Computed values

[r2SCAN+rVV10] P₂PdS₈Tl₄ (No. 2): ΔE_hull = 0.0 meV/atom, E_coh = 3.53 eV/atom, mass density = 5.56 g/cc, SOC-corrected formation energy = -0.453 eV/atom
[r2SCAN+rVV10 shifted to the HSE06 gap] C₄H₆S₄ (No. 14): n(589 nm) nearly ⊥ bc = 2.23, n (λ = 589 nm, E at 4° to c) = 2.42, n (E ∥ b, λ = 589 nm) = 3.10
[r2SCAN meta-GGA] Ca2Au3Al4Ge (P-4m2): per-atom electron population of the occupied Ge(4p) states = 3.1, occupied Ge 4p band center relative to the Fermi level = -3.65 eV
[r2SCAN meta-GGA] In₂Mg₅Rh₂Zn (No. 127): volume-normalized absorption cross section of a small nanosphere in water (400–700 nm) = 17 μm²/μm³, volume-normalized absorption cross section of a small nanosphere in water (700–1350 nm) = 3.3 μm²/μm³